First-principles data

diamond cubic silicon, substitutional copper (CuSi), energetically preferred configuration in each charge state | HSE06 (remark: the spin is unsure; a charge isn't stable at this strain) | thermodynamic transition level +1/0 above the valence band edge for +2% biaxial strain on (001), in the most stable defect orientation -0.036 eV